The (0001) surface of Ta2Mo5 (R-3m) (12.8 Å film) was studied in v2-sregTM, where its E_vac − EF equals 4.0 eV.
Within DFT (PBEsol), the (10-10) surface of SrAu2AgZn2 (P-3m1) (15.4 Å film) is found to have an E_vac − EF of 4.2 eV.
Within DFT (r2SCAN), a (100) slab of TaCo₂B₄ (Immm) (d_slab = 7.6 Å) is found to have an E_vac − EF of 5.2 eV.
A slab model of the (100) surface of Ti₂Al₃ (thickness ≈ 8 Å, indexed as {110} in the underlying cubic cell) was studied in HISS, where its E_vac − EF equals 3.7 eV.
Within r²SCAN+D3(BJ), a (110) slab of Ti₂NbZn₃ (P4/mmm) (d_slab = 7.9 Å) is found to have an E_vac − EF of 4.0 eV.
A slab model of the (101̄0) surface of Nb₂CoAl₃ (thickness: approx. 13 Å, indexing: ordered cell, substitution: Ru for outermost Al) was studied in hybrid DFT (HSE06), where its E_vac − EF equals 4.3 eV.
Within vdW-DF-cx, a slab model of the (112̄0) surface of TiZnGa (thickness ~8 Å, Pb replacing the outermost Ga atoms) is found to have an E_vac − EF of 4.4 eV.
A (101̄0) slab of Mg₂Ni₃As (P6₃/mmc) (d_slab = 8.6 Å) was studied in DFT (r2SCAN), where its E_vac − EF equals 4.0 eV.
A slab model of the (001) surface of AuBiTe (thickness: approx. 10 Å, indexing: ordered cell, substitution: As for outermost Bi) was studied in DFT (LDA), where its E_vac − EF equals 4.8 eV.
Within hybrid DFT (HSE06), a (110) slab of MgYCu₂ (Fm3̄m) (d_slab = 9.3 Å) is found to have an E_vac − EF of 3.0 eV.
The (110) surface of Ti4Nb3 (I4/mmm) (6.9 Å film) was studied in DFT (PBEsol), where its E_vac − EF equals 4.6 eV.
Within DFT (r2SCAN), the (110) surface of HfZr4Zn (P4/mmm) (6.6 Å film) is found to have an E_vac − EF of 4.0 eV.
A (110) slab of Fe₂Ir₃Zn (P4/mmm) (d_slab = 7.6 Å) was studied in DFT (r2SCAN) (remark: doubtful), where its E_vac − EF equals 5.0 eV.
Within LAK, a (100) slab of Sc₂BiSbO₈ (Cmmm) (d_slab = 10.0 Å) is found to have an E_vac − EF of 7.5 eV.
Within DFT (PBEsol), a slab model of the (100) surface of PtB (thickness ~8 Å, Pd replacing the outermost Pt atoms) is found to have an E_vac − EF of 4.7 eV.
A (101̄1) slab of Cu₆Zn (R3̄) (d_slab = 8.5 Å) was studied in DFT (r2SCAN), where its E_vac − EF equals 4.3 eV.